Calculated properties

TM run on TiAl5 (space group Cmmm), neutral Ti vacancy, 36-atom cell finished: average DOS within approximately ±0.4 eV of the Fermi level = 0.512 states/eV per atom
r²SCAN run on Ba3Ag2Sn2(010) surface (space group C2/m), film thickness 9.9 Å finished: specific surface energy = 0.63 J/m^2
r²SCAN run on YHfNi (space group P4/nmm), neutral V_Y defect, simulation box of 24 atoms finished: average DOS within approximately ±0.4 eV of the Fermi level = 0.910 states/eV per atom
mBEEF run on W2S3Te, Ta_W defect (next to 5 S and 1 Te) in a sheet, 1 in every 12 substituted finished: calculated largest energy gap near the Fermi level = 1.347 eV, calculated energy gap between occupied and unoccupied states = 0.000 eV
r²SCAN run on IrZn8(100) surface (space group I4/mmm), film thickness 16.3 Å finished: workfunction = 4.07 eV
TM run on SrPt2GaAl(100) surface (space group I-4m2), film thickness 6.3 Å finished: workfunction = 3.67 eV
HSE run on Hf2NbAg (space group P4/mmm) finished: average DOS within approximately ±0.4 eV of the Fermi level = 0.820 states/eV per atom
r2SCAN+rVV10 run on Nb2W2SeTe7 (space group P3m1), Bi_Te defect (site 6 of 7), 1 in every 21 substituted finished: average DOS within approximately ±0.4 eV of the Fermi level = 0.485 states/eV per atom
PET-OMAD-S (machine-learned potential) run on Sr3MgIn(001) surface (space group Cmcm), film thickness 8.7 Å finished: specific surface energy = 0.42 J/m^2
r²SCAN run on Mg23ScB8N24 (space group I4/mmm) finished: cell length a = 8.799 Å, lattice constant c = 15.48 Å
r2SCAN+D4+SOC run on Zn6S2Se3Te (space group P-4m2), neutral Se vacancy (site 2 of 2), 24-atom cell, from the pure elements (remark: doubtful: it includes the strain energy of another functional's geometry) finished: ΔE_f = 3.95 eV
r²SCAN run on Rb2CoF4(001) surface (space group I4/mmm), film thickness 13.7 Å finished: net spin moment = 0.43 μB/atom